Calculated properties

According to PBEsol + Landauer transport, the nitrogen-containing Σ = 3 (111)[1$\bar{1}$0] symmetrical tilt (coherent twin) boundary in face-centred cubic Ir (interstitially segregated, 5.21 solute atoms per square nanometre) (remark: the same calculation in r2SCAN missed its lab check on pure metals' clean boundaries; may not be converged) has a solute-induced increase in specific grain boundary resistance of 0.4 fΩ m², a specific resistance of 0.497 fΩ m², an average reflection probability R of 48.8 % and a Landauer conductance per unit cross-sectional area of 0.9820 ×10¹⁵ S/m².

At the r2SCAN with half a core hole level, an O atom (neighbours Ga at 1.80 Å (which has 4 O), Ga at 1.83 Å (4 O), Zn at 2.03 Å (5 O)) in amorphous Ga-Zn-O with Ga:Zn = 5:1 (defect-free, melt-quenched sample 7, broadened by 1 eV, energy scale aligned to the experimental peak of ZnO) (remark: not checked against measurements; a learned potential made the glass) shows a maximum cross-section σ$_{max}$ of the 1st of 2 O K-edge absorption peaks of 0.88 Mb and a σ$_{abs}$ at O K-edge peak 2 of 2 of 1.06 Mb.

According to DFT-r2SCAN, the C-S pair (interstitial C and S on Ru's site) in hexagonal Ru in P6$_3$/mmc (96-site supercell, pair distance 2.45 Å, no shared host neighbors, C coordinated to 5 Ru) has a relaxation volume difference ΔΩ$_{rel}$ (pair minus sum of isolated defects) of -0.3 Å3, a greatest distance moved by a host atom of 0.19 Å, a QTAIM atomic charge q(C) of -0.75 e, a minimum C-Ru distance of 1.98 Å, a QTAIM atomic charge q(S) of -0.46 e and a minimum S-Ru distance of 2.19 Å.

At the ωB97M-V//ωB97X-D3(BJ) level, the addition reaction MoO$_2$Br$_2$ + HCOOH → MoO(HCOO)(OH)Br$_2$ in the gas phase shows an Eckart tunneling coefficient of the highest-lying transition state at 100 °C of 1, an Eckart tunneling coefficient of the highest-lying transition state at 200 °C of 1, an Eckart tunneling coefficient of the highest-lying transition state at 300 °C of 1 and an Eckart tunneling coefficient of the highest-lying transition state at 400 °C of 1.

According to DD-PBE0 on HSE06 geometries, a defect pair of P replacing Si and vanadium replacing Si in 4H-SiC (4H polytype, charge +1, spin 1/2, on the quasi-cubic site of Si and the quasi-cubic site of Si, about C1 symmetry, nucleus: C with 3 Si at 1.87 to 1.88 Å and 1 V at 1.98 Å, 1.98 Å from the atom with the most spin) has an isotropic HFCC for ¹³C of -17.7 MHz, a ¹³C anisotropic hyperfine parameter b (A∥ = a + 2b) of 0.88 MHz and an atomic spin population (Voronoi partitioning) of -0.008 electrons.

At the HSE06 ΔSCF on r2SCAN+rVV10 geometries level, a surface Zr atom (bonded to 6 O, and to O of the adsorbate; 1.6 Å below the adsorbate-free surface's top heavy atom) beside intact adsorbed butanal on hydroxylated ($\bar{1}$11) surface of monoclinic ZrO$_2$ with 4.5 bridging OH groups per nm² (θ = 0.75 nm⁻²) (remark: its lab check passed, but had no case like this; a bond of the surface opens; less sure for a transition metal in a compound) shows a binding energy offset of the zirconium 3d5/2 photoemission peak from the substrate's own peak of -0.06 eV.

At the r2SCAN+rVV10 level, the etch step (*N)2(*NH)Ti(NH2) + HF(g) + H2O(g) → (*N)2(*NH)TiF + H2O(g) + NH3(g) (HF replacing NH2, with H2O as the proton's relay; Ti in place of the reacting Si atom) on NH$_2$/NH-terminated β-Si$_3$N$_4$(0001) (6.0 NH$_2$/nm², 6.0 NH/nm²) (A$_{cell}$ = 1.50 nm²) (remark: this method missed its lab check on barriers; a higher saddle may lie on the way; a proton is already shared or passed in the adsorbed state) shows an E$_a$ (from the adsorbed state) of 0.57 eV.

At the rev-vdW-DF2 level, the reaction Al(C2H5)2* + ZrCpCl3* → Al(C2H5)2Cl* + ZrCpCl2* on Al-terminated D023-ZrAl3(110) (remark: a reactant or product has no intact minimum; further bonds break past the saddle) shows a zirconium-chlorine distance in the activated complex (bond being broken) of 3.71 Å, a TS Al···Cl distance (bond formation) of 3.00 Å, an imaginary frequency of the transition state (magnitude, rigid slab) of 53 1/cm and a q$_{Bader}$(ads) at the TS of -1.66 e.

At the r2SCAN+rVV10 level, a Si dangling bond (backed by three Si, a centre of the Pb family) near the interface of (001) silicon with a Si$_2$N$_2$O overlayer (0.8 Å into the Si from interface 1, total charge 0, reaction: Si• + HF → Si-F + H) (remark: one path at one site in one model; an end point may not be fully relaxed; not checked against measurements) shows a reaction energy ΔE$_r$ with non-interacting reactants and non-interacting products of 0.39 eV.

According to HSE06-D3(BJ)//r2SCAN+rVV10 with a ωB97M-V cluster correction, the etch step (*Ge)GeF3 + HF(g) → *GeH + GeF4(g) (HF breaking the last Ge-Ge back bond; once the site has reacted with 2 F2) on Ge(100)-(2×1), with one F on each dimer atom (1.28 nm² cell) (remark: not checked against measurements; may include the relief of strain in an etched pit; other bonds change too) has an E$_{rxn}$ (non-interacting products minus non-interacting reactants) of 0.32 eV, a ΔE (separated reactants → adsorbed products) of -0.13 eV and a desorption energy E$_{des}$ of the volatile product of 0.44 eV.

At the LAK on r2SCAN geometries level, a Zn atom (bonded to 4 O; 3.33 Å from the defect) at an O vacancy with one H 4.1 Å away (charge -1; as H on metal; the missing O was bonded to 2 In and 2 Zn; the metals nearest to the vacant site are Zn at 1.6 Å, In at 1.8 Å, In at 2.5 Å, In at 3.1 Å and Zn at 3.3 Å) in amorphous In-Zn-O with In:Zn = 1:1 (remark: such values missed their lab check; a learned potential made the glass; metals trap two of the electrons, and in HSE06 such forms are almost never as stable as charge +1) shows a C_Q(⁶⁷Zn) of 16.5 MHz.

According to rev-vdW-DF2, the band of the bend of OH bonded to Hf and Si (one mode per cell) at the reacting site before the step O-HfBr3* + H2S → O-HfBr2(SH)* + HBr (earlier: HfBr4 binds at O-H and loses Br as HBr) on low-cristobalite SiO$_2$(101) (single-silanol coverage: 4.9 nm⁻²) (1.6 nm² per periodic cell) (remark: such values missed their lab check in r2SCAN+rVV10) has a harmonic frequency ω of 1123 1/cm.

According to r2SCAN on r2SCAN+rVV10 geometries, a P atom (bonded to 3 Cl) of intact adsorbed PCl3 on ($\bar{1}$11)-oriented monoclinic HfO$_2$ after surface hydroxylation (2.3 × 10¹⁴ terminal and 2.3 × 10¹⁴ bridging OH groups/cm²) (θ = 0.76 nm⁻²) (remark: at best metastable, as a reacted form is lower) has a Bader charge on P in the ground state of 1.52 e.

According to r2SCAN+rVV10 on rescaled rev-vdW-DF2 geometries, a layer of atomic N on the Si/Ti-terminated C54-TiSi2(131) surface (axes a < b < c, 5.4 N atoms/nm²) (remark: the same calculation in rev-vdW-DF2 missed its lab check on pure metals) has an average adsorption energy per N atom relative to NH$_3$(g) − 3/2 H$_2$(g), negative if exothermic of -0.41 eV.

At the DFT-r2SCAN level, heavily Pb-doped 4H-SiC (P6_3mc) with 2.78% substitution on the C sublattice (1.3×10²¹ cm⁻³) (periodically repeated neutral dopants, h site coordinated by 4 Si, r2SCAN lattice constants of the pristine host, site symmetry 3m, no SOC) (remark: not checked against measurements; another form is close in energy, and other methods may prefer it) shows a calculated mean energy of the second-lowest impurity band in the gap relative to the VBM of 1.05 eV, a calculated lowest energy of the second-lowest impurity band in the forbidden gap, measured from the valence-band maximum of 0.83 eV, a calculated second-lowest in-gap impurity-band top, E − E$_{VBM}$ of 1.76 eV, an occupation fraction of the 2nd-lowest gap-state impurity band of 100 %, a share on Pb of the second-lowest impurity band in the gap of 31 % and a weight on atoms neighboring Pb of the second-lowest impurity band in the band gap of 21 %.

According to r2SCAN on r2SCAN+rVV10 geometries, a free-standing slab model of the anatase (I41/amd) TiO$_2$ (101) surface containing 6 cation layers ((2×1) surface supercell, unpassivated, 1 Be_Ti + 1 V_O per 39 Å², dopants in the top cation layer) (remark: the same calculation in r2SCAN+rVV10 missed its lab check) has a segregation energy per Be atom from the film center, negative if favored of -0.959 eV per Be.

According to r2SCAN with HSE06 band edges, the Fe$_{\mathrm{Al}}$ defect in monoclinic Al$_7$BN$_8$ in Cm (alloy with ordered site occupancy, 4b crystallographic site with 4 adjacent nitrogen atoms, 1.90 Å away on average) (remark: such peaks were too low in GaN; this method missed its lab check on levels) has an E$_{em}$ (radiative h⁺ capture, initial charge -1) of 2.63 eV.

According to r2SCAN+rVV10, Mg_2 adsorbed on bare NiSi(010) in the Pnma setting with b as the shortest cell edge (lowest-energy isomer identified, without surface reaction) (remark: this method missed its lab check; the thin slab distorts; the surface is metastable, as it has a lower form) has a binding energy per atom relative to isolated adatoms (positive = bound) of -0.03 eV, an energy cost of splitting off one atom as an isolated adatom of -0.05 eV, a formation energy per atom with respect to bulk metal of -0.85 eV and an E$_b$/n relative to isolated gas-phase atoms (positive = bound) of 2.67 eV.

According to DFT-r2SCAN, an O atom (bonded to 3 In and 1 Ga; 2.35 Å from the defect) at an O vacancy (charge +2; the missing O was bonded to 2 In and 2 Ga; nearest metals In at 2.1 Å, Ga at 2.2 Å, In at 2.2 Å, Ga at 2.5 Å and Ga at 3.7 Å) in amorphous In-Ga-O with In:Ga = 2:1 (remark: such values missed their lab check; a learned potential made the glass) has a ¹⁷O C_Q of 3.88 MHz and a quadrupolar asymmetry of 0.54.

At the DFT-r2SCAN level, a free-standing 0.41 nm thick (11-20) film of trigonal Al$_3$Cu$_2$ in P$\bar{3}$m1 (conduction along [1$\bar{1}$00] at 300 K, 2 atomic planes thick) (remark: not checked against measurements) shows a ballistic conductance per unit width for a Fermi level shift of -0.2 eV of 4.11 G₀/nm, a ballistic conductance per unit width for a Fermi level shift of -0.1 eV of 4.05 G₀/nm, a ballistic conductance per unit width for a Fermi level shift of +0.1 eV of 4.01 G₀/nm and a ballistic conductance per unit width for a Fermi level shift of +0.2 eV of 3.94 G₀/nm.

At the LC-ωPBE level, a Ge dangling bond with three Ge back-bonds in the near-interface region of Ge(001) covered by HfO$_2$ (0.7 Å into the Ge from interface 2, the lower (001) face of Ge against HfO2, total charge 0, reaction: Ge• + HF → Ge-F + H) (remark: one path at one site in one model; the released atom ends up bonded, not free; an end point may not be fully relaxed; not checked against measurements) shows a forward activation energy of 0.19 eV.

At the harmonic transition-state theory on rev-vdW-DF2 level, Cl elimination from SiCl$_3$OC(CH$_3$)(CHC(CH$_3$)(O))* on Sc/Si-terminated ScSi(010), lattice axes ordered c < a < b, yielding SiCl$_2$OC(CH$_3$)(CHC(CH$_3$)(O))* + Cl* (remark: this method missed its lab check on barriers; it probably has a faster way to split) shows a log₁₀(k_−1/s⁻¹), reverse step, per site with θ = 1 for each reacting adsorbate, T = 300 °C of -9.0 and a log10 of the reactive sticking probability at 300 °C of 0.0.

According to rev-vdW-DF2, CH$_2$CH(a) → CH$_2$C(a) + H(a) on the Al-terminated (100) face of NiAl has a carbon-hydrogen distance in the activated complex (bond being broken) of 1.75 Å, an imaginary frequency of the transition state (magnitude, rigid slab) of 827 1/cm, a q$_{Bader}$(ads) at the TS of -2.36 e and a ZPE(TS) − ZPE(reactant state) of -0.13 eV.

At the r2SCAN on HSE06 geometries level, a nearest-neighbor F$_{\mathrm{O}}$–F$_{\mathrm{O}}$ pair in rutile TiO$_2$ (charge 0, spin 1, about C2 symmetry, nucleus: O with 3 Ti at 1.89 to 2.03 Å, 2.03 Å from the atom with the most spin, mean of 2 alike) (remark: in a test radical the isotropic part was over 25% off the all-electron value) shows a ¹⁷O isotropic hyperfine coupling constant of 1.83 MHz and a ¹⁷O anisotropic HFCC A$_{aniso}$ (A∥ = A$_{iso}$ + 2A_aniso) of -0.78 MHz.

At the HSE06 on r2SCAN geometries level, an O atom (bonded to 2 In and 1 Ga; to 3 In and 1 Ga without the defect; 3.18 Å from the defect) at interstitial H (charge +1; as a hydroxyl; nearest metals Zn at 2.3 Å, Zn at 2.5 Å, In at 2.6 Å, In at 2.8 Å and In at 2.8 Å) in amorphous phase of In-Ga-Zn-O with 3:1:1 cation stoichiometry (remark: such values missed their lab check; a learned potential made the glass; includes a lasting rearrangement of the glass) shows a ¹⁷O C_Q of 4.87 MHz.

At the DFT-r2SCAN level, cubic Al$_2$MgO$_4$ in Fd$\bar{3}$m (spinel, (111)[1$\bar{1}$0] shear, all other stress components relaxed) (remark: past the first instability in r2SCAN) shows an elastic strain energy per atom at a shear strain of 45.5% of 311.4 meV per atom.

According to LAK with a full core hole on r2SCAN geometries, an O atom (neighbours Ga at 1.82 Å (which has 4 O), Zn at 1.97 Å (4 O), Zn at 2.02 Å (5 O), Zn at 2.03 Å (5 O)) in amorphous In-Ga-Zn oxide (In:Ga:Zn = 5:1:6) (defect-free, quenched sample 7, rearranged to a lower form, 1 eV broadening, energy scale calibrated to ZnO's measured peak) (remark: not checked against measurements; a learned potential made the glass) has an absorption cross-section at the only O K-edge peak of 1.42 Mb.

According to G0W0@ωB97X-D3(BJ)//ωB97X-D3(BJ), gaseous ZrCl2(OiPr) (name: dichloro(isopropoxo)zirconium) (remark: not checked against measurements) has a vertical ionization energy from occupied level 7 (counted from the HOMO, degenerate levels as one) of 12.9 eV, a vertical ionization energy from occupied level 8 (counted from the HOMO, degenerate levels as one) of 13.5 eV, a vertical ionization energy from occupied level 9 (counted from the HOMO, degenerate levels as one) of 14.2 eV, a vertical ionization energy from occupied level 10 (counted from the HOMO, degenerate levels as one) of 14.3 eV, a vertical ionization energy from occupied level 11 (counted from the HOMO, degenerate levels as one) of 15.4 eV and a vertical ionization energy from occupied level 12 (counted from the HOMO, degenerate levels as one) of 16.0 eV.

At the rev-vdW-DF2 level, a 2-atom Rh cluster on bare Si(100), with buckled dimers (p(2×2)) (lowest form found, including any reaction with the surface) (remark: the same calculation in r2SCAN+rVV10 missed its lab check; an atom lies within the surface; the lowest form lies wholly beneath the top layer; it reacts with the surface, and a lower structure may well be missing) shows a binding energy per atom relative to isolated adatoms (positive = bound) of 0.48 eV and a formation energy per atom with respect to bulk metal of 0.06 eV.

At the harmonic transition-state theory on optB88-vdW//rev-vdW-DF2 level, the reaction H2O* + O* → 2 OH* on Si-terminated TaSi2(10-12) precovered with 11.8 O per nm² (1.53 nm² cell) (remark: the same calculation in rev-vdW-DF2 missed its lab check on clean surfaces' barriers; the surface itself rearranges; the layer rearranges into a lower form than its reference; the layer has a lower arrangement that the search missed; the barrier may be too low, as DFT didn't follow the whole path) shows a log10 of the forward reaction rate per site in s⁻¹ at unit coverages and 200 °C of 8.9, a log10 of the forward reaction rate per site in s⁻¹ at unit coverages and 300 °C of 9.6, a log10 of the forward reaction rate per site in s⁻¹ at unit coverages and 400 °C of 10.0 and a log₁₀(k_−1/s⁻¹), reverse step, per site with θ = 1 for each reacting adsorbate, T = 300 °C of -10.1.

According to RPBE ΔSCF on r2SCAN+rVV10 geometries, a C atom (in C6H18N3Si; bonded to 3 H and N; one of 6 alike) of reacted SiH(NMe2)3 (split into C6H18N3Si (on Co and Si) and H (on Co)) on clean CoSi$_2$(111) surface with Si–Co–Si trilayer termination (θ = 0.91 nm⁻²) (remark: not checked against measurements; other products may be lower) has a chemical shift ΔE$_b$ of the C 1s core level, vacuum-referenced by adding the adsorbate-free surface's work function, relative to C bound to 3 H and N in an isolated HSi(NMe2)3 molecule of -0.08 eV.

According to HSE06 ΔSCF on r2SCAN+rVV10 geometries, a C atom (bonded to O, and to Ga of the surface) of intact adsorbed CO on bare GaAs(110) (coverage 0.74 per nm²) (remark: not checked against measurements; less sure, as electrons probably drifted into a level that the hole pulls down) has a C 1s BE shift (reference: C attached to O in CO vapor) of -3.66 eV.